Calculated properties

Compound & Space group & System & Method & Result \\
\hline
Ga1 Na2 Ni1 O4 & P-1 & double counting: following, kelvin: 600 & PBEsol+DMFT at 600 K, paramagnetic & Eg (DMFT, paramagnetic) 0.3 eV; max. long-lived local moment mz (DMFT, PM phase) 1.0 μB; maximum root-mean-square z component of the instantaneous local moment in DMFT 1.35 μB \\
Ca2 Mn3 O8 & C2/m & double counting: following, kelvin: 600 & PBEsol+DMFT at 600 K, paramagnetic & Eg (DMFT, paramagnetic) 2.2 eV; max. long-lived local moment mz (DMFT, PM phase) 3.0 μB; maximum root-mean-square z component of the instantaneous local moment in DMFT 3.16 μB \\
Al1 Na2 Ni1 O4 & P-1 & double counting: following, kelvin: 600 & PBEsol+DMFT at 600 K, paramagnetic & Eg (DMFT, paramagnetic) 0.3 eV; max. long-lived local moment mz (DMFT, PM phase) 1.0 μB \\
Ba2CoRuO6 & P-3m1 & double counting: following, kelvin: 600 & PBEsol+DMFT at 600 K, paramagnetic & Eg (DMFT, paramagnetic) 0.9 eV; max. long-lived local moment mz (DMFT, PM phase) 2.3 μB; maximum root-mean-square z component of the instantaneous local moment in DMFT 2.64 μB \\
Ac2V2O3Te2 & I4/mmm & double counting: following, kelvin: 600 & PBEsol+DMFT at 600 K, paramagnetic & Eg (DMFT, paramagnetic) 1.0 eV; max. long-lived local moment mz (DMFT, PM phase) 2.9 μB; maximum root-mean-square z component of the instantaneous local moment in DMFT 3.01 μB \\
Ac2NiTcO6 & P2/c & double counting: following, kelvin: 600 & PBEsol+DMFT at 600 K, paramagnetic & Eg (DMFT, paramagnetic) 1.1 eV; max. long-lived local moment mz (DMFT, PM phase) 2.6 μB; maximum root-mean-square z component of the instantaneous local moment in DMFT 2.83 μB \\
As2 Ba2 Mn1 & Ibam & double counting: following, kelvin: 600 & PBEsol+DMFT at 600 K, paramagnetic & Eg (DMFT, paramagnetic) 0.7 eV; max. long-lived local moment mz (DMFT, PM phase) 4.7 μB; maximum root-mean-square z component of the instantaneous local moment in DMFT 4.70 μB \\
Fe1 Li2 O3 & C2/c & double counting: following, kelvin: 600 & PBEsol+DMFT at 600 K, paramagnetic & Eg (DMFT, paramagnetic) 0.0 eV; max. long-lived local moment mz (DMFT, PM phase) 3.8 μB; maximum root-mean-square z component of the instantaneous local moment in DMFT 3.96 μB \\
ilmenite-type MnVO3 & P-1 & double counting: following, kelvin: 600 & PBEsol+DMFT at 600 K, paramagnetic & Eg (DMFT, paramagnetic) 0.6 eV; max. long-lived local moment mz (DMFT, PM phase) 4.8 μB; maximum root-mean-square z component of the instantaneous local moment in DMFT 4.81 μB \\
Ba2 Ni1 O6 Ru1 & Fm-3m & double counting: following, kelvin: 600 & PBEsol+DMFT at 600 K, paramagnetic & Eg (DMFT, paramagnetic) 0.0 eV; max. long-lived local moment mz (DMFT, PM phase) 1.8 μB; maximum root-mean-square z component of the instantaneous local moment in DMFT 2.22 μB \\
Co2SiO4 & Fd-3m & kelvin: 600 & PBEsol+DMFT at 600 K, paramagnetic & Eg (DMFT, paramagnetic) 3.9 eV; max. long-lived local moment mz (DMFT, PM phase) 2.9 μB; maximum root-mean-square z component of the instantaneous local moment in DMFT 2.90 μB \\